With HSE06 ΔSCF on r2SCAN+rVV10 geometries, we obtain for a Si atom (in C3H9Si; bonded to 3 C, and to O of the surface) of the adsorbed product of the step SiMe3(NMe2) → SiMe3* + NMe2* on pristine (110) facet of rutile-type TiO2 (adsorbate coverage of 0.87 per nm²) (remark: its lab check passed, but had no case like this; the product may have lower forms) a core-level Si 2p3/2 binding energy (from the vacuum level of the adsorbate-free surface, calibrated to one measured line) of 106.43 eV.
With ωB97X-D3(BJ), we obtain for gaseous Ga(SMe)3⁻ (doublet, anion of: tris(methanethiolato)gallium) a zero-point energy of 3.187 eV.